Calculated properties

fluorinated (-111) surface of monoclinic HfO2 with 18.3 fluorine atoms per square nanometer, one impact of a neutral 50 eV Ar atom, incidence at 75° to the normal, projectile path 1.62 Å from F raised 0.6 Å above the top and 1.93 Å from F raised 1.8 Å above the top, 0 K slab, depths from the highest atom of the host, negative above it / r2SCAN molecular dynamics (remark: one trajectory, not a mean) / change in potential energy ΔU at t = 0.8 fs -0.02 eV / change in potential energy ΔU at t = 5 fs -0.01 eV / change in potential energy ΔU at t = 9.2 fs 0.00 eV / change in potential energy ΔU at t = 13.4 fs -0.02 eV / change in potential energy ΔU at t = 17.6 fs -0.02 eV / change in potential energy ΔU at t = 21.7 fs 0.08 eV
single Cu adatom on Al(111) with Bi in a quarter of its top layer / r2SCAN+rVV10 (remark: not checked against measurements; the adatom is metastable, as it's lower once it enters or rearranges the surface; the adatom is partly embedded, or the surface buckles under it; the added element's arrangement is assumed) / ΔE_hop, easy direction 0.380 eV / exchange diffusion barrier with a surface atom 0.088 eV
ZrO2:La (Pca2₁, 6.25% cation-site substitution, 1.56% of O sites vacant for charge balance), (111)-oriented film at -3% biaxial strain, single Zr30La2O63 special quasirandom structure, lowest unconstrained polarization-switching path found for 32 formula units / HSE06 on r2SCAN+rVV10 geometries (remark: not checked against measurements) / ferroelectric switching barrier 34.3 meV per formula unit
reactant complex of the gas-phase abstraction Ir(Me-amd)(CO)2 + Cl → Ir(CH3NC(CH2)NCH3)(CO)2 + HCl, doublet; Me-amd: N,N'-dimethylacetamidinate / ωB97X-D3(BJ) / entropy relative to the separated reactants at 298 K and 1 bar -133.1 J/(mol K) / Ir–Cl distance for the extra bond between the two reactants 2.45 Å / Mayer bond index of the additional Ir–Cl bond joining the two reactants 0.72 / q_Hirshfeld (first reactant fragment) 0.34 e / net unpaired spin population on the atoms from the first reactant 0.78
monoclinic ZrO2 (space group P2_1/c, #14), F_i-Nb_Zr pair, charge -2, spin 1, about C1 symmetry, nucleus: O with 3 Zr at 2.14 to 2.22 Å and 1 Nb at 2.22 Å, 2.22 Å from the atom with the most spin / DFT-HSE06 / ¹⁷O principal hyperfine coupling constant (smallest in magnitude) -0.81 MHz / ¹⁷O A-tensor eigenvalue of intermediate magnitude 1.24 MHz / oxygen-17 hyperfine interaction tensor eigenvalue farthest from zero 4.60 MHz / core-polarisation term of the isotropic ¹⁷O HFCC 1.02 MHz
N on O's site with added H near the interface of amorphous Al2O3 on amorphous InGaZnO4, 6.5 Å into the amorphous InGaZnO4 from interface 1 / DFT-HSE06 (remark: one site in one model; the passivant doesn't stay bonded at the defect) / total spin magnetic moment (q = +4) 2 μB / largest Hirshfeld atomic magnetic moment, on N, in charge state +4 0.99 μB
amorphous Al2SiO5, reaction Al-O + HCl → Al-Cl + H-O of one molecule with one Al-O bond, at one 1.92 Å bond picked for a low transition state, with the attacked Al bonded to 5 O, and the leaving O to 3 Al at angles of 124° and 127° to the bond, at the transition state / r2SCAN+rVV10 (remark: a learned potential made the glass) / partial-Hessian imaginary frequency (remaining host atoms fixed) 196 cm^-1 / interatomic distance from the attacked Al center to the leaving-group O 2.14 Å / separation between the Al under attack and the incoming molecule's Cl 2.61 Å / separation between the incoming molecule's Cl and the transferred H 1.36 Å / distance between the leaving O and the transferred H 1.58 Å
OH-terminated α-cristobalite SiO2(101) bearing 4.9 single Si–OH groups per square nanometer, O atom (in C3H11AlNO3; bonded to H and O; accepting an H bond from O) of the adsorbed product of the step O-AlH2(NMe3)* + O3 → O-AlH(NMe3)(OOOH)* (earlier: AlH3(NMe3) binds at O-H and loses H as H2), 0.61 nm⁻² coverage / r2SCAN+rVV10 (remark: the product may have lower forms) / length of the O–H bond 0.97 Å / interatomic distance between bonded O atoms 1.44 Å / r(H···A) as hydrogen-bond acceptor from O–H 1.92 Å / perpendicular height above the outermost heavy atom of the adsorbate-free substrate 2.2 Å